DFT results

According to r2SCAN meta-GGA, the 11 O atoms (those within 4 Å of the defect) at interstitial H (charge -1; as H on metal; nearest metals In at 1.8 Å, In at 2.1 Å, Ga at 2.7 Å, In at 3.2 Å and Ga at 3.4 Å) in a-InGaO (In:Ga = 1:1) (remark: not checked against measurements; a learned potential made the glass; usually not the lowest form at this charge; includes a lasting rearrangement of the glass; without the cell's charged background, about 0.2 eV higher per unit of positive charge) has an average O 1s XPS binding-energy shift (initial-state approximation, referenced to the same atoms without the defect) of 0.14 eV.

According to r2SCAN meta-GGA, the 12 O atoms (those within 4 Å of the defect) at an O vacancy (charge +2; the missing O was bonded to 2 In and 1 Ga; nearest metals Ga at 2.0 Å, In at 2.2 Å, In at 2.6 Å, In at 3.0 Å and Ga at 3.4 Å) in amorphous In-Ga oxide (In:Ga = 2:1) (remark: not checked against measurements; a learned potential made the glass; without the cell's charged background, about 0.2 eV higher per unit of positive charge) has an average O 1s XPS binding-energy shift (initial-state approximation, referenced to the same atoms without the defect) of 0.07 eV.